monoclinic HfO2 [P21/c], Ba on Hf's site next to W on Hf's site, charge +1, spin 1/2, about C1 symmetry, nucleus: Hf with 7 O at 2.00 to 2.79 Å, 2.79 Å from the atom with the most spin
functional: hybrid DFT (HSE06)
remark: a lower, rearranged state exists; the isotropic part lacks core polarization
smallest-magnitude principal value of the ¹⁷⁷Hf hyperfine tensor: -13.7 MHz
hafnium-177 hyperfine interaction tensor eigenvalue with the middle absolute value: -14.6 MHz
largest-magnitude principal value of the ¹⁷⁷Hf hyperfine tensor: -14.9 MHz